{"compound": "Ir", "space_group": "Fm3̄m", "system": "(111) cleavage through a layer of substitutional Li on Ir sites, Li areal density 3.91 nm⁻², i.e. 1 per 4 in-plane primitive cells, uncharged cell, interlayer spacing 2.22 Å at the cut", "method": "DFT (r2SCAN)", "remark": "this method missed its lab check", "change in the relaxed work of separation per Li atom (its segregation energy from the crystal to the new surface, negative if it embrittles) [eV]": 0.01, "relative change in the relaxed work of separation (from the pure crystal's) [%]": 0.2}